| Formula | Symmetry | Case | Method | Remark | Result |
|---|---|---|---|---|---|
| LuB2C2 | P4/mbm | - | DFT (PBEsol) | - | N(E) within ~0.2 eV of E_F 0.150 states/eV per atom |
| ScAu6Zn | C2/m | P4/mmm order | MACE-MPA-0 (machine-learned potential) | - | average volume per atom 17.8 A^3/atom |
| potassium hexafluororhenate(IV) (K2ReF6) | P-3m1 | - | DFT (PBEsol) | - | single-crystal elastic constant C44 11.73 GPa; highest spin magnetic moment among all atomic sites 2.323 μB; VRH Poisson's ratio 0.302; longitudinal wave velocity of the polycrystalline aggregate 3.224 km s⁻¹; polycrystalline transverse sound velocity 1.717 km s⁻¹; Debye temperature derived from elastic moduli 231.9 K |
| Ir3CuN | Pm-3m | - | vdW-DF-C09 | - | N(E) within ~0.2 eV of E_F 0.694 states/eV per atom; Voigt–Reuss–Hill shear modulus 90.91 GPa; VRH Young's modulus 246.3 GPa; single-crystal elastic constant C11 454.7 GPa; single-crystal elastic constant C12 196.8 GPa; single-crystal elastic constant C44 71.71 GPa |
| TiPt8 | I4/mmm | -1% axial strain in the [110] direction | MEAM (force field) | - | strain energy 0.723 meV atom⁻¹; tension-positive uniaxial stress -1.499 GPa |
| In2GeO2 | I4/mmm | - | BEEF-vdW | doubtful: it relaxed to a cell whose proportions differ from the given one's by over 8% | N(E) within ~0.2 eV of E_F 0.468 states/eV per atom |
| CaFe2C2 | I4/mmm | - | DFT (PBEsol) | - | N(E) within ~0.2 eV of E_F 0.547 states/eV per atom |
| TiCuNiGa | F-43m | - | PET-OMat-S (machine-learned potential) | - | compression modulus 151 GPa |